Computed values

Compound; Symmetry; Case; Functional; Result
RbGdS2; R-3m; 155Gd Mössbauer resonance; r2SCAN+rVV10; "Gd IS (vs. SmPd3 source) 0.51 mm/s; nuclear quadrupole coupling constant of gadolinium 2.24 mm/s; electric field gradient V_zz at Gd 5.09 ×10²¹ V/m²; asymmetry parameter of the electric field gradient at Gd 0.01"
GdNi12B6; R-3m; 155Gd Mössbauer resonance; r2SCAN; "Gd IS (vs. SmPd3 source) 0.52 mm/s; nuclear quadrupole coupling constant of gadolinium -2.13 mm/s; electric field gradient V_zz at Gd -4.83 ×10²¹ V/m²; asymmetry parameter of the electric field gradient at Gd 0.00"
GdBiCuO4; I4mm; 155Gd Mössbauer spectrum; r2SCAN+rVV10; "Gd IS (vs. SmPd3 source) 0.53 mm/s; nuclear quadrupole coupling constant of gadolinium -2.25 mm/s; electric field gradient V_zz at Gd -5.12 ×10²¹ V/m²; asymmetry parameter of the electric field gradient at Gd 0.02"
GdPd2Ga; Pnma; 155Gd Mössbauer resonance; r2SCAN; "Gd IS (vs. SmPd3 source) 0.30 mm/s; nuclear quadrupole coupling constant of gadolinium 3.37 mm/s; electric field gradient V_zz at Gd 7.65 ×10²¹ V/m²; asymmetry parameter of the electric field gradient at Gd 0.55"
GdBi (gadolinium monobismuthide); Fm-3m; 155Gd Mössbauer resonance; r2SCAN+rVV10; "Gd IS (vs. SmPd3 source) 0.57 mm/s; nuclear quadrupole coupling constant of gadolinium -0.10 mm/s; electric field gradient V_zz at Gd -0.24 ×10²¹ V/m²; asymmetry parameter of the electric field gradient at Gd 0.00"
GdAl2; Fd-3m; 155Gd Mössbauer spectrum; r2SCAN; "Gd IS (vs. SmPd3 source) 0.40 mm/s; nuclear quadrupole coupling constant of gadolinium 0.00 mm/s"
GdYB8; Cmmm; 155Gd Mössbauer spectrum; r2SCAN; "Gd IS (vs. SmPd3 source) 0.65 mm/s; nuclear quadrupole coupling constant of gadolinium 1.99 mm/s; electric field gradient V_zz at Gd 4.51 ×10²¹ V/m²; asymmetry parameter of the electric field gradient at Gd 1"
Na3GdI3Br3; R3; 155Gd Mössbauer resonance; r2SCAN+rVV10; "Gd IS (vs. SmPd3 source) 0.54 mm/s; nuclear quadrupole coupling constant of gadolinium 0.18 mm/s; electric field gradient V_zz at Gd 0.40 ×10²¹ V/m²; asymmetry parameter of the electric field gradient at Gd 0.00"
BaGd2Si3O10; P21/m; 155Gd Mössbauer spectrum; r2SCAN; "Gd IS (vs. SmPd3 source) 0.50 mm/s; nuclear quadrupole coupling constant of gadolinium 5.26 mm/s; electric field gradient V_zz at Gd 11.9 ×10²¹ V/m²; asymmetry parameter of the electric field gradient at Gd 0.59"
LiGdP4O12; C2/c; 155Gd Mössbauer spectrum; r2SCAN; "Gd IS (vs. SmPd3 source) 0.61 mm/s; nuclear quadrupole coupling constant of gadolinium -2.78 mm/s; electric field gradient V_zz at Gd -6.32 ×10²¹ V/m²; asymmetry parameter of the electric field gradient at Gd 0.82"
Li3Gd(BO3)2; P2_1/c; 155Gd Mössbauer resonance; r2SCAN; "Gd IS (vs. SmPd3 source) 0.54 mm/s; nuclear quadrupole coupling constant of gadolinium -5.53 mm/s; electric field gradient V_zz at Gd -12.6 ×10²¹ V/m²; asymmetry parameter of the electric field gradient at Gd 0.65"
GdYPBr2; P3m1; 155Gd Mössbauer spectrum; r2SCAN+rVV10; "Gd IS (vs. SmPd3 source) 0.58 mm/s; nuclear quadrupole coupling constant of gadolinium 0.09 mm/s; electric field gradient V_zz at Gd 0.20 ×10²¹ V/m²; asymmetry parameter of the electric field gradient at Gd 0.62"
GdPdP; P6_3/mmc; 155Gd Mössbauer resonance; r2SCAN; "Gd IS (vs. SmPd3 source) 0.57 mm/s; nuclear quadrupole coupling constant of gadolinium -0.40 mm/s; electric field gradient V_zz at Gd -0.91 ×10²¹ V/m²; asymmetry parameter of the electric field gradient at Gd 0.00"
LiSrGdS3; C2/m; 155Gd Mössbauer resonance; r2SCAN; "Gd IS (vs. SmPd3 source) 0.50 mm/s; nuclear quadrupole coupling constant of gadolinium -0.89 mm/s; electric field gradient V_zz at Gd -2.02 ×10²¹ V/m²; asymmetry parameter of the electric field gradient at Gd 0.54"
FrGdCdTe3; Cmcm; 155Gd Mössbauer resonance; r2SCAN+rVV10; "Gd IS (vs. SmPd3 source) 0.55 mm/s; nuclear quadrupole coupling constant of gadolinium 2.93 mm/s; electric field gradient V_zz at Gd 6.65 ×10²¹ V/m²; asymmetry parameter of the electric field gradient at Gd 0.04"
GdVO4 (gadolinium orthovanadate); I4_1/a; 155Gd Mössbauer resonance; r2SCAN; "Gd IS (vs. SmPd3 source) 0.57 mm/s; nuclear quadrupole coupling constant of gadolinium -3.45 mm/s; electric field gradient V_zz at Gd -7.85 ×10²¹ V/m²; asymmetry parameter of the electric field gradient at Gd 0.00"
LiGdTe2; R-3m; 155Gd Mössbauer spectrum; r2SCAN+rVV10; "Gd IS (vs. SmPd3 source) 0.53 mm/s; nuclear quadrupole coupling constant of gadolinium -0.17 mm/s; electric field gradient V_zz at Gd -0.38 ×10²¹ V/m²; asymmetry parameter of the electric field gradient at Gd 0.17"
GdAgSi; P-62m; 155Gd Mössbauer resonance; r2SCAN; "Gd IS (vs. SmPd3 source) 0.45 mm/s; asymmetry parameter of the electric field gradient at Gd 0.43"
GdOsRhSi2; I-4m2; 155Gd Mössbauer resonance; r2SCAN; "Gd IS (vs. SmPd3 source) 0.50 mm/s; nuclear quadrupole coupling constant of gadolinium -5.99 mm/s; electric field gradient V_zz at Gd -13.6 ×10²¹ V/m²; asymmetry parameter of the electric field gradient at Gd 0.00"
BaGdF5 (barium gadolinium fluoride); C2/c; 155Gd Mössbauer resonance; r2SCAN; "Gd IS (vs. SmPd3 source) 0.60 mm/s; nuclear quadrupole coupling constant of gadolinium 4.39 mm/s; electric field gradient V_zz at Gd 9.98 ×10²¹ V/m²; asymmetry parameter of the electric field gradient at Gd 0.69"
GdSbAt6; C2; 155Gd Mössbauer resonance; r2SCAN+rVV10; "Gd IS (vs. SmPd3 source) 0.52 mm/s; nuclear quadrupole coupling constant of gadolinium 0.23 mm/s; electric field gradient V_zz at Gd 0.52 ×10²¹ V/m²; asymmetry parameter of the electric field gradient at Gd 0.37"
CeGd2TaO7; Cmcm; 155Gd Mössbauer resonance; r2SCAN; "Gd IS (vs. SmPd3 source) 0.53 mm/s; nuclear quadrupole coupling constant of gadolinium -7.70 mm/s; electric field gradient V_zz at Gd -17.5 ×10²¹ V/m²; asymmetry parameter of the electric field gradient at Gd 0.90"
Gd4Ru6O19; I23; 155Gd Mössbauer resonance; r2SCAN; "Gd IS (vs. SmPd3 source) 0.66 mm/s; nuclear quadrupole coupling constant of gadolinium 0.98 mm/s; electric field gradient V_zz at Gd 2.22 ×10²¹ V/m²; asymmetry parameter of the electric field gradient at Gd 0.00"
GdSbI6; C2; 155Gd Mössbauer spectrum; r2SCAN+rVV10; "Gd IS (vs. SmPd3 source) 0.52 mm/s; nuclear quadrupole coupling constant of gadolinium 0.27 mm/s; electric field gradient V_zz at Gd 0.62 ×10²¹ V/m²; asymmetry parameter of the electric field gradient at Gd 0.60"